formula & space group & theory & cohesive energy E$_{coh}$ from ACFDT-RPA [eV/atom] \\
\hline
SrZrAs$_{2}$ & R$\bar{3}$m & the RPA on formation and cohesion (on r²SCAN's orbitals) & 4.55 \\
Zr$_{3}$N & P6$_{3}$22 & the RPA on formation and cohesion (on r²SCAN's orbitals) & 6.62 \\